Computed values

r²SCAN run on K3NaP2O6F2 (P-3m1) finished: energy above hull = 0.0 meV/atom, cohesive energy = 4.70 eV/atom, density = 2.67 g/cm³
r²SCAN+U run on MgFeF4 (Cmmm) finished: computed least direct gap = 3.35 eV